- hydroxylated α-cristobalite SiO2(101) (single silanols, 4.9 OH/nm²), reaction O-H* + Ta(OEt)5 → O-Ta(OEt)4* + EtOH (first ligand exchange), simulation box cross-sectional area: 1.63 nm2: HSE06-D3(BJ)//r²SCAN+rVV10 lowest unoccupied eigenvalue of the final-state slab (E_vac = 0, any gas-phase product removed) -1.14 eV